When aqueous [Ba(C6H4O2)(OH)(H2O)6]⁻ (capped square antiprismatic, singlet, ligand bound by 2 phenolic O; ligand, in any protonation state: catecholate) is calculated with B3LYP-D4/C-PCM with 12 explicit outer waters, the mean interatomic distance from Ba to the ligand's phenolic O is 2.791 Å, the average barium–hydroxide bond distance is 2.759 Å, the average Ba–OH₂ bond length is 2.979 Å, the no. of H-bonds donated to outer H₂O is 9 and the nHB accepted from outer-shell waters is 9.